DFT results

1. V_O near an interface of HfO₂/SiO₂/Si(001), 2.2 Å into the amorphous SiO2 from interface 1, the upper (001) face of Si against SiO2, at a site bonded to 2 Si: HISS (remark: one site in one model; shallow levels aren't counted) Fermi-level-independent charge state within the band gap of Si 0.00 e
2. O vacancy with added 2 F near the interface of HfO2 on Si(001), 0.3 Å into the amorphous HfO2 from interface 1, the upper (001) face of Si against HfO2: HISS (remark: one site in one model; shallow levels aren't counted) Fermi-level-independent charge state within the band gap of Si 0.00 e